## LaFeF6 [Fm-3m], -1.6% biaxial strain in the (110) plane
DFT (PBEsol) results
remark: without LO-TO splitting
highest Γ-point phonon frequency: 612 cm⁻¹

## SrSnSeO6 [P312]
r2SCAN+D3(BJ) results
remark: without LO-TO splitting
highest Γ-point phonon frequency: 687 cm⁻¹

## Na2CdSTe [#156]
rVV10 results
remark: without LO-TO splitting
highest Γ-point phonon frequency: 240 cm⁻¹

## YNbO4 [#141]
r2SCAN meta-GGA results
remark: without LO-TO splitting
highest Γ-point phonon frequency: 907 cm⁻¹
measured: YNbO4 (M fergusonite (monoclinic), C2/c): highest zone-centre phonon = 815 cm⁻¹ (powder, Raman-active modes only, Raman spectroscopy)

## ordered Rb0.5K0.5ZnSb [#164]
DFT (PBEsol) results
remark: without LO-TO splitting
highest Γ-point phonon frequency: 207 cm⁻¹

## PbInFeF6 [#156]
SevenNet-0 (machine-learned potential) results
remark: without LO-TO splitting
highest Γ-point phonon frequency: 418 cm⁻¹

## AlPSSe3 [#1]
DFT (PBEsol) results
remark: without LO-TO splitting
highest Γ-point phonon frequency: 501 cm⁻¹

## rutile TiO2 [P42/mnm], at 2.5 GPa
HSE06 hybrid DFT results
remark: without LO-TO splitting
highest Γ-point phonon frequency: 841 cm⁻¹
measured: TiO2 (rutile, P42/mnm) at ambient pressure: highest zone-centre phonon = 826 cm⁻¹ (B2g, highest Raman-active mode)

## MoIr2 [Cmcm]
r2SCAN meta-GGA results
remark: without LO-TO splitting
highest Γ-point phonon frequency: 242 cm⁻¹

## MgCdZn4Te6 [#25]
PET-OMat-S+D3(BJ) (machine-learned potential) results
remark: without LO-TO splitting
highest Γ-point phonon frequency: 297 cm⁻¹

## 1T-ZrTe2 [P-3m1], +4.5% uniaxial strain along [1-100]
DFT-LDA results
remark: without LO-TO splitting
highest Γ-point phonon frequency: 216 cm⁻¹

## Rb2Ca2SbBi [#99], -3% uniaxial strain parallel to [100]
r2SCAN+D4 results
remark: without LO-TO splitting
highest Γ-point phonon frequency: 204 cm⁻¹